First-principles data

Compound  Symmetry  System  Functional  Remark  Result
NaAgCl6  P-1  neutral lithium at an interstitial site (Li_i), supercell size: 32 atoms  BEEF-vdW  -  net magnetic moment of the simulation cell (spin only) 0.998 μ_B; highest spin magnetic moment among all atomic sites 0.206 μ_B
TiAl3-type TaPd3  -  scandium incorporated on the palladium sublattice (Sc_Pd) (site 1 of 2), 1 in every 27 substituted  r2SCAN+SOC  -  ΔE_sub 0.7 eV
ordered GeS0.375Se0.625  P1  neutral sulfur-on-selenium antisite (S_Se) (site 3 of 4), pure-element reservoirs, 32-atom supercell  r2SCAN+rVV10  -  formation enthalpy -0.2 eV
FeCo8Ni3  P-31m  (10-10) surface, 7.4 Å film  HSE06  doubtful: the run may have ended in a false, metastable or unconverged electronic or spin state  E_vac − EF 4.3 eV